According to r²SCAN+SOC, a neutral W vacancy (site 1 of 4) in TaW4MoN6 (P3m1) (48-atom cell, from the pure elements) has a formation energy E_f of 0.61 eV.